Calculated properties

α-cristobalite SiO$_{2}$(101) slab bearing 4.9 single silanols (≡Si-OH) per square nanometer of surface, band of the O-C stretch of CH3 bonded to O (mixed with the Hf-O stretch of O bonded to C and Hf; the higher in wavenumber of 2 such; one mode per cell) at the reacting site after the step O-Hf(OMe)3* + H2S → O-Hf(OMe)2(SH)* + MeOH (earlier: Hf(OMe)4 monomer binds at O-H and loses OMe as MeOH), supercell cross-section 1.6 nm² / PBEsol (remark: the product may have lower forms) / mean length of the stretching bonds 1.393 Å